Calculated properties

HSE06 run on Pt2Cu3 in Pm, No. 6, neutral platinum vacancy (V_Pt) (site 1 of 4), 30-atom host supercell, Cu-rich regime (remark: doubtful: it includes the strain energy of another functional's geometry) finished: formation energy = 1.10 eV